Calculated properties

HSE12 run on tetragonal Fe₃Al₂Si (space group P4/mmm, No. 123) finished: total magnetic moment per atom = 0.52 μ_B/atom
DFT (PBEsol) run on cubic VMnIn₂ (space group F4̄3m, No. 216) (remark: doubtful) finished: total magnetic moment per atom = 0.15 μ_B/atom
DFT-LDA run on cubic Cs₂KRuH₆ (space group Fm3̄m, No. 225) finished: total magnetic moment per atom = 0.10 μ_B/atom
WC run on cubic CrCu₃ (space group Pm3̄m, No. 221) finished: total magnetic moment per atom = 0.00 μ_B/atom
HISS run on tetragonal Mg₄Mn₄Si₃Ge (space group I4mm, No. 107), +0.5% uniaxial strain along [110] (remark: not the ground state) finished: total magnetic moment per atom = 1.44 μ_B/atom
DFT (r2SCAN) run on trigonal Eu₂O₂Se (space group P3̄m1, No. 164), -3% uniaxial strain along [11-20], other dimensions held finished: total magnetic moment per atom = 2.40 μ_B/atom
hybrid DFT (HSE06) run on tetragonal Ti₄NbCo (space group P4/mmm, No. 123) finished: total magnetic moment per atom = 0.19 μ_B/atom
LDA (VWN) run on Sc2MnFeAu8 (space group I4/mmm) finished: total magnetic moment per atom = 0.58 μ_B/atom